Simulation summary

- SrPtAl2 (P21/m), on the lattice of SrFeAl2: OFR2 density of states within about 0.4 eV of the Fermi level 0.467 states/eV per atom
- Hf3PtTe8 (P-3m1): LDA density of states within about 0.4 eV of the Fermi level 0.302 states/eV per atom
- AgCu2O4 (P-1), P-1 order with 67% unlike pairs: r2SCAN density of states within about 0.4 eV of the Fermi level 0.420 states/eV per atom
- Co9B2Ge4 (I-42m), +4.5% uniaxial strain along [001], other dimensions held: r2SCAN density of states within about 0.4 eV of the Fermi level 0.612 states/eV per atom, spin polarisation near the Fermi level -38.98 %, largest spin moment on one atom 1.031 μB, energy relative to the unstrained cell 18.40 meV/atom, uniaxial stress, positive in tension 11.15 GPa
- Ti2Mo8AlNi (P-1), at 9 GPa: HISS density of states within about 0.4 eV of the Fermi level 0.638 states/eV per atom
- MnIr4Ge6 (I-42m): PBEsol (remark: not the ground state) density of states within about 0.4 eV of the Fermi level 0.268 states/eV per atom, spin polarisation near the Fermi level -23.81 %, shear modulus (Hill average) 70.33 GPa, Young's modulus (Hill average) 185.3 GPa, elastic constant C11 283.5 GPa, elastic constant C12 112.2 GPa
- Pd8Ge2Bi (C2/m): HSE06 density of states within about 0.4 eV of the Fermi level 0.312 states/eV per atom
- Zr4HfTaMo2C8 (C2/m): BEEF-vdW density of states within about 0.4 eV of the Fermi level 0.349 states/eV per atom
- Ge2AsP (Amm2): PBEsol density of states within about 0.4 eV of the Fermi level 0.242 states/eV per atom
- Sr4In2Zn6Sn3Ge5 (Fmm2), -1.5% biaxial strain in the (001) plane: r2SCAN+rVV10 (remark: doubtful) density of states within about 0.4 eV of the Fermi level 0.161 states/eV per atom
- Fe3PdNi12 (P4/mmm): PBEsol density of states within about 0.4 eV of the Fermi level 0.979 states/eV per atom, spin polarisation near the Fermi level -53.41 %, shear modulus (Hill average) 103.3 GPa, Young's modulus (Hill average) 268.4 GPa, elastic constant C11 306.1 GPa, elastic constant C12 181.0 GPa
- Ca2NiO3F (P4/nmm), on the lattice of Sr2NiO3F: r2SCAN density of states within about 0.4 eV of the Fermi level 0.246 states/eV per atom, spin polarisation near the Fermi level 34.52 %, largest spin moment on one atom 0.885 μB
- HfNbTaTiC4 (P-1), -0.8% biaxial strain in the (100) plane: HSE06 density of states within about 0.4 eV of the Fermi level 0.226 states/eV per atom, energy relative to the unstrained cell 2.961 meV/atom, mean in-plane stress, positive in tension -5.365 GPa
- Ta5VRhNi (P1), P1 order with 50% unlike pairs: PBEsol density of states within about 0.4 eV of the Fermi level 0.938 states/eV per atom, energy relative to the Pmm2 order 4.313 meV/atom
- Ti2Pt3S3Se7 (P3m1), +5.4% shear strain between [11-20] and [1-100]: GFN1-xTB (tight binding) density of states within about 0.4 eV of the Fermi level 0.858 states/eV per atom
- AgAu5Sn4Sb4 (P-1), at 2 GPa: r2SCAN density of states within about 0.4 eV of the Fermi level 0.378 states/eV per atom